Computed values

formula, symmetry, method, remark, result
amorphous Ga0.7Ta0.3O1.8 on GaN, -, r²SCAN with hybrid band edges, a learned potential made the glass, ΔE_v (GaN relative to Ga₀.₇Ta₀.₃O₁.₈) 1.22 eV
"interface of Hg₀.₃₁₂₅Zn₀.₆₈₇₅Se with ZnS₀.₃₇₅Te₀.₆₂₅, coherently strained to (001)-oriented Zn₀.₆₂₅Cd₀.₃₇₅Se", -, HSE06+SOC, -, ΔE_c (ZnS₀.₃₇₅Te₀.₆₂₅ relative to Hg₀.₃₁₂₅Zn₀.₆₈₇₅Se) 0.994 eV; ΔE_v (Hg₀.₃₁₂₅Zn₀.₆₈₇₅Se relative to ZnS₀.₃₇₅Te₀.₆₂₅) -0.368 eV; computed band gap E_g of Hg₀.₃₁₂₅Zn₀.₆₈₇₅Se 1.28 eV; computed band gap E_g of ZnS₀.₃₇₅Te₀.₆₂₅ 1.90 eV
Pt (100) (Fm-3m)/TaN (100) (Fm-3m), -, r²SCAN+rVV10, -, ideal work of separation (W_sep) 4.51 J/m²; shortest film–substrate distance 2.38 angstrom; work function difference (Pt minus TaN) 2.79 eV
ZnC₄H₂O₄·2H₂O, No. 14, r²SCAN+rVV10, -, computed E_g 3.20 eV
BiTaO₄ (010) (Pnna) on Rb₂S (111) (Fm-3m), -, r²SCAN+rVV10 with HSE06 band edges, -, ΔE_v (BiTaO₄ relative to Rb₂S) -0.522 eV; ΔE_c (BiTaO₄ relative to Rb₂S) 0.732 eV
CaTi₂O₄ (001) (Cmcm)/Sb (0001) (R-3m), -, r²SCAN+rVV10, -, ideal work of separation (W_sep) 1.06 J/m²; shortest film–substrate distance 3.13 angstrom; work function difference (CaTi₂O₄ minus Sb) -1.35 eV
SiO₂ (100) (P4₁2₁2) on HfZrO₄ (101) (P-1) [baddeleyite (-101)], -, r²SCAN+rVV10 with HSE06 band edges, -, ΔE_v (SiO₂ relative to HfZrO₄) -0.241 eV; ΔE_c (SiO₂ relative to HfZrO₄) 1.95 eV
AlP (100) (F-43m)/Pb₂ZrTiO₆ (100) (I4mm) [perovskite (110)], -, r²SCAN+rVV10, -, shortest film–substrate distance 1.70 angstrom
CaP (10-10) (P-62m) on Sr₃Ti₂O₇ (001) (I4/mmm), -, r²SCAN+rVV10 with HSE06 band edges, -, ΔE_v (CaP relative to Sr₃Ti₂O₇) 2.92 eV; ΔE_c (CaP relative to Sr₃Ti₂O₇) 0.497 eV
BaTe₂O₆, No. 63, r2SCAN meta-GGA, -, mass density 6.12 g cm⁻³; formation energy ΔE_cp relative to the most competing phases -21 meV/atom; cohesive energy 4.30 eV atom⁻¹
BaF₂ (110) (Fm-3m)/Na₃OCl (110) (Pm-3m), -, r²SCAN+rVV10, -, ideal work of separation (W_sep) 0.910 J/m²; shortest film–substrate distance 2.24 angstrom; interface dipole (ID) 0.721 eV
CuAu₃ (111) (Pm-3m)/TaSb₂ (10-1) (C2/m), -, r²SCAN+rVV10, -, ideal work of separation (W_sep) 1.33 J/m²; shortest film–substrate distance 2.57 angstrom; work function difference (CuAu₃ minus TaSb₂) 0.419 eV
YFeO₃ (110) (Pnma)/Al₂O₃ (01-12) (R-3c), -, r²SCAN+rVV10, -, ideal work of separation (W_sep) 2.14 J/m²; shortest film–substrate distance 1.78 angstrom; interface dipole (ID) -0.690 eV
hafnium titanium nitride HfTiN₂, No. 166, the RPA on formation and cohesion (on r²SCAN's orbitals), from hcp Ti, energy of formation from the elements within the RPA -1.76 eV atom⁻¹
K₂HgO₂ (001) (I4/mmm) on WSe₂ (0001) (P6₃/mmc), -, r²SCAN+rVV10 with HSE06 band edges, -, ΔE_v (K₂HgO₂ relative to WSe₂) 0.343 eV; ΔE_c (K₂HgO₂ relative to WSe₂) 2.21 eV
Ta₅Ge₃ (211) (I4/mcm)/Th₃N₄ (0001) (R-3m), -, r²SCAN+rVV10, this method failed a lab check: work of separation, ideal work of separation (W_sep) 2.40 J/m²